Calculated properties

r2SCAN meta-GGA gives RuSn in No. 221 a density of 11.06 g/cm³, a mean distance to the nearest neighbour of 2.778 Å, a lattice constant a of 3.208 Å and a mean distance from the Sn site to its 8 nearest neighbours of 2.778 Å. r2SCAN meta-GGA gives PbNb2GaSb2 in No. 115 a density of 9.323 g/cm³, a mean distance to the nearest neighbour of 2.859 Å, a lattice constant a of 3.849 Å, a lattice constant c of 8.492 Å and a mean distance from the Pb site to its 8 nearest neighbours of 2.831 Å. DFT (PBEsol) gives Cs2PbZn2Te4 in No. 12 a density of 5.828 g/cm³, a mean distance to the nearest neighbour of 2.948 Å, a lattice constant a of 17.00 Å, a lattice constant b of 4.486 Å, a lattice constant c of 8.830 Å and a β of the conventional cell of 109.5 °. r2SCAN meta-GGA predicts that LiZrNO in No. 59 has a density of 4.863 g/cm³, a mean distance to the nearest neighbour of 2.150 Å, a lattice constant a of 3.218 Å, a lattice constant b of 4.313 Å, a lattice constant c of 6.305 Å and a mean distance from Zr to its 6 nearest neighbours of 2.177 Å.